{"compound": "Ti₂ZnSi", "space_group": "P4/mmm, No. 123", "method": "r2SCAN", "resistivity at 300 K [μΩ cm]": 17.9}
{"compound": "AlZr₂Ti", "space_group": "P4/mmm, No. 123", "method": "r2SCAN", "resistivity at 300 K [μΩ cm]": 54.8}
{"compound": "Hf₄InGeN₂", "space_group": "P6̄m2, No. 187", "method": "PBEsol", "resistivity at 300 K [μΩ cm]": 27.0}
{"compound": "MgTiIrZn", "space_group": "F-43m", "method": "PBEsol", "resistivity at 300 K [μΩ cm]": 41.1}
{"compound": "Ag₂Cu₃", "space_group": "C2/m, No. 12", "system": "in the Pd₂Cu₃ lattice", "method": "r2SCAN", "resistivity at 300 K [μΩ cm]": 1.8}
{"compound": "HfZr3C2N2", "space_group": "Pmmm", "system": "on the lattice of HfTi3C2N2", "method": "r2SCAN", "resistivity at 300 K [μΩ cm]": 7.8}
{"compound": "Sc₄HfRu", "space_group": "P4/mmm, No. 123", "method": "PBEsol", "resistivity at 300 K [μΩ cm]": 74.7}
{"compound": "PtRh₂Al₄", "space_group": "Cmmm, No. 65", "method": "PBEsol", "resistivity at 300 K [μΩ cm]": 11.6}
{"compound": "CaLaPdAg", "space_group": "Amm2, No. 38", "method": "PBEsol", "resistivity at 300 K [μΩ cm]": 27.2}
{"compound": "AgAuIn4", "space_group": "P4/mmm", "method": "PBEsol", "resistivity at 300 K [μΩ cm]": 8.3}
{"compound": "BaZnGa2Al", "space_group": "I-4m2", "method": "r2SCAN", "resistivity at 300 K [μΩ cm]": 27.0}
{"compound": "Ti3TaGa2C2", "space_group": "P3m1", "method": "r2SCAN", "resistivity at 300 K [μΩ cm]": 31.0}